| crystal | system | functional | remark | result |
|---|---|---|---|---|
| bare Cu(111) | ordered monolayer of the thiol C10H5F17S (R-SH → RS* + ½ H2, R = 1H,1H,2H,2H-perfluorodecyl), 3.04 molecules per nm², 1 per cell | optB88-vdW on rev-vdW-DF2 geometries | not checked against measurements; without the metal adatoms that real thiolates bind | reaction energy per molecule (from the uncoated surface and the gas, negative if favourable) -2.32 eV |
| β-Si3N4(0001) with 6.0 OH and 6.0 NH per nm² | ordered monolayer of the aminosilane C6H17NSi (O-H* + R-SiMe2(NMe2) → O-SiMe2R* + HNMe2, R = ethyl), 2 molecules per nm², 1 per cell | rev-vdW-DF2 | not checked against measurements | reaction energy per molecule (from the uncoated surface and the gas, negative if favourable) -1.02 eV; reaction energy per area (from the uncoated surface and the gas, negative if favourable) -2.0 eV/nm² |